DFT (r2SCAN) run on (01-12)-oriented La7YGa8O24 surface (R32) finished: surface energy per unit area = 1.22 J/m^2
DFT (r2SCAN) run on Nb9O21(PO4) (C2), (110)-oriented surface finished: surface energy per unit area = 0.90 J/m^2
DFT (r2SCAN) run on (123)-oriented NaGaGeO4 surface (I-4) (remark: perhaps lowered by a distortion) finished: surface energy per unit area = 1.11 J/m^2
r2SCAN+rVV10 run on (0001)-oriented YBiTe3 surface (R3m) finished: surface energy per unit area = 0.18 J/m^2
r2SCAN+rVV10 run on (211)-oriented Au3NbTe4 surface (P-43m) (remark: may be polar) finished: surface energy per unit area = 0.61 J/m^2
DFT (r2SCAN) run on (211)-oriented CsK7 surface (Fm-3m) finished: surface energy per unit area = 0.11 J/m^2
DFT (r2SCAN) run on (10-4)-oriented Sc6Ir2O surface (P21/c) finished: surface energy per unit area = 1.40 J/m^2
DFT (r2SCAN) run on (11-1)-oriented RuNbO4 surface (P21/c) finished: surface energy per unit area = 1.37 J/m^2
DFT (r2SCAN) run on CaLaAlTiO6 (Pc), (010) surface finished: surface energy per unit area = 1.44 J/m^2
r2SCAN+rVV10 run on NaPtGa2 (Pnma), (101) surface finished: surface energy per unit area = 0.86 J/m^2
DFT (r2SCAN) run on (20-21)-oriented HfZr2 surface (P6/mmm) finished: surface energy per unit area = 1.96 J/m^2
DFT (r2SCAN) run on (01-11)-oriented MgPtCdGa surface (P-3m1) finished: surface energy per unit area = 1.12 J/m^2
DFT (r2SCAN) run on Sc2Hf2CN3 (R-3m), (01-12) surface finished: surface energy per unit area = 1.56 J/m^2
r2SCAN+rVV10 run on (310)-oriented Be2AlSbTe2 surface (Cmc21) finished: surface energy per unit area = 0.57 J/m^2
DFT (r2SCAN) run on (001)-oriented Cu11Au7Si2 surface (C2) finished: surface energy per unit area = 1.19 J/m^2
r2SCAN+rVV10 run on (0001)-oriented Pt8Cu3Ag5 surface (R-3m) finished: surface energy per unit area = 1.60 J/m^2
DFT (r2SCAN) run on tricalcium arsenate (Ca3(AsO4)2) (C2/c), (20-1)-oriented surface finished: surface energy per unit area = 0.68 J/m^2
DFT (r2SCAN) run on Pb3As2S8 (R-3c), (10-14) surface finished: surface energy per unit area = 0.23 J/m^2
r2SCAN+rVV10 run on (211)-oriented Rh2Pd6ZnIn7 surface (Fd-3m) finished: surface energy per unit area = 1.39 J/m^2
DFT (r2SCAN) run on (110)-oriented Y4Rh3 surface (I-43d) finished: surface energy per unit area = 1.25 J/m^2
DFT (r2SCAN) run on (010)-oriented Mg2Zr3N5 surface (C2/m) finished: surface energy per unit area = 1.36 J/m^2
DFT (r2SCAN) run on (001)-oriented TiTa2Bi surface (P4/nmm) finished: surface energy per unit area = 0.10 J/m^2
DFT-PBEsol run on (10-11)-oriented Mo2ZnN surface (P63/mmc) finished: surface energy per unit area = 2.21 J/m^2
DFT (r2SCAN) run on (001)-oriented Ni5AlP surface (P4/mmm), nonmagnetic calculation finished: surface energy per unit area = 2.23 J/m^2